With harmonic transition-state theory on r2SCAN+rVV10//rev-vdW-DF2, we obtain for the reaction Ru(acac)* + O* → Ru(CH3C(O)CHC(CH2)O)* + OH* on Ru(0001) (acac: acetylacetonate) (remark: the same calculation in rev-vdW-DF2 missed its lab check on barriers) a log10 of the forward rate constant in s⁻¹ (200 °C, per site at unit coverages) of -0.9, a log10 of the forward rate constant in s⁻¹ (300 °C, per site at unit coverages) of 1.3, a log10 of the forward rate constant in s⁻¹ (400 °C, per site at unit coverages) of 3.0 and a log10 of the backward rate constant in s⁻¹ (300 °C, per site at unit coverages) of 0.7.
Calculations on the surface reaction SiCH3* + H* → CH4* + Si* on the Mo(110) surface with harmonic transition-state theory on rev-vdW-DF2 (remark: this method missed its lab check on barriers; only an estimate, as no saddle converged) yield a log10 of the forward rate constant in s⁻¹ (200 °C, per site at unit coverages) of -3.5, a log10 of the forward rate constant in s⁻¹ (300 °C, per site at unit coverages) of -0.8, a log10 of the forward rate constant in s⁻¹ (400 °C, per site at unit coverages) of 1.1 and a log10 of the backward rate constant in s⁻¹ (300 °C, per site at unit coverages) of 4.3.